Calculated properties

| compound | symmetry | case | method | result |
|---|---|---|---|---|
| ordered GeS0.5Te0.5(010) surface | #8 | thickness t = 6.0 Å | optB88-vdW | electron affinity 4.4 eV |
| Hf4Ni4PbSi3 | P-43m | - | SevenNet-0 (machine-learned potential) | volume per atom 17 A^3/atom |